rhombohedral bismuth telluride was studied in HSE06+D3(BJ), where its calculated widest DOS gap near the Fermi level E_F equals 0.717 eV and its calculated HOMO-LUMO energy gap ΔE_HL equals 0.717 eV. When Bi2Te3 (R-3m) is measured, the band gap is 0.14 eV (298 K, indirect).

The (010) surface of TaFeGe (Pnma) (5.7 Å film) was studied in TM (remark: doubtful: it includes the strain energy of another functional's geometry), where its specific surface energy equals 2.88 J m⁻².

A (010) slab of ScInN₂ (scandium indium nitride) (Pmc2₁) (12.2 Å thick layer) was studied in HISS, where its EA equals 3.36 eV.

A neutral Zr antisite on the Mo site (Zr_Mo) in ZrMoSeTe₃ (P3m1) (vs. pure elements, 24 atoms/cell) was studied in r²SCAN+rVV10, where its defect formation enthalpy ΔH_f equals -1.31 eV.

A substitutional Bi impurity at the Se site (Bi_Se) (next to 3 Cd and 1 Ga) in AgCd₂GaS₂Se₂ (Cm) (1/8 substitution) was studied in r²SCAN, where its substitutional energy equals 2.46 eV.

A neutral Mn antisite on the Cu site (Mn_Cu) in CuMn₂Se₄ (copper manganese selenide) (Fd3̄m) (calculated in a cell of 28 atoms) was studied in GAM, where its average DOS within approximately ±0.4 eV of the Fermi level equals 0.397 states/eV per atom, its spin polarization near E_F equals 90.86 %, its net μ_spin per cell equals 34 μ_B and its largest on-site spin moment equals 4.219 μ_B.

Within GGA-PBEsol, a (112̄0) slab of MgHgTe₂ (magnesium mercury telluride) (P3m1) (4.6 Å thick layer) is found to have a specific surface energy of 0.23 J m⁻².

intermetallic Ba₄SrAu (010) (P2₁/m) (8.4 Å thick layer) was studied in BLYP+D3(BJ), where its work function φ equals 0.46 eV.

Co₃Si (cobalt silicide) (P6₃/mmc) was studied in GGA-PBEsol, where its average DOS within approximately ±0.4 eV of the Fermi level equals 1.347 states/eV per atom.

Within GGA-PBEsol, intermetallic MnNi₃Zn₂ (101̄0) (P3̄m1) (7.0 Å thick layer) is found to have a specific surface energy of 2.11 J m⁻².

A (001) slab of YNiGe₂ (yttrium nickel germanide) (Cmcm) (4.1 Å thick layer) was studied in HSE (remark: doubtful: it includes the strain energy of another functional's geometry), where its specific surface energy equals 1.26 J m⁻².

Bi substituting for Cd in CdHg3S4 (Pmn21) (1 in 4) was studied in WC (remark: doubtful: it includes the strain energy of another functional's geometry), where its substitutional energy equals 1.68 eV.

Within HSE, a substitutional Sb impurity at the Te site (Sb_Te) in HgGa₂Se₂Te₂ (C2) (1/10 substitution) is found to have a calculated widest DOS gap near the Fermi level E_F of 0.733 eV, a calculated HOMO-LUMO energy gap ΔE_HL of 0.733 eV, a net μ_spin per cell of 1 μ_B and a largest on-site spin moment of 0.329 μ_B.

Within rMS-RPBEl, a substitutional Zn impurity at the Ni site (Zn_Ni) (site 2 of 2) in intermetallic TiNi₄Al₅ (P4/mmm) (1/16 substitution) (remark: doubtful: it includes the strain energy of another functional's geometry) is found to have a substitutional energy of 1.46 eV.

Cd3ZnSTe3 (Amm2) was studied in Stillinger-Weber (force field), where its B_0 equals 50 GPa.

Within HSEsol, the (100) surface of NaNpCO5 (Pmn21) (4.9 Å film) is found to have a calculated electronic band gap of 3.55 eV.